Calculations on the initial uptake of methoxo(methyl)bis(methylcyclopentadienyl)hafnium with no inhibitor on clean Cu(111) surface versus an a-SiO2 surface with 4.1 OH groups per nm² (partial pressure of the precursor: 10 Pa) with transition-state theory on r2SCAN+rVV10 (no better than guessing on published processes) (remark: this method missed its lab check on sticking probabilities; first steps on ideal surfaces, not a film's selectivity; one patch of a glass that a learned potential made; the limits are for a further step that takes 1 s or no time; the reference surface relaxed to a lower form; the slab has a lower form; this approach missed its lab check on selectivity; uptake on Cu(111) may be too high) yield a lower limit of log10 of the uptake rate on Cu(111) over that on SiO2 (150 °C) of -5.2, a lower limit of log10 of the uptake rate on Cu(111) over that on SiO2 (250 °C) of -5.1, a lower limit of log10 of the uptake rate on Cu(111) over that on SiO2 (350 °C) of -4.3, a upper limit of log10 of the uptake rate on Cu(111) over that on SiO2 (150 °C) of 0.0, a upper limit of log10 of the uptake rate on Cu(111) over that on SiO2 (250 °C) of -0.1 and a upper limit of log10 of the uptake rate on Cu(111) over that on SiO2 (350 °C) of 0.0.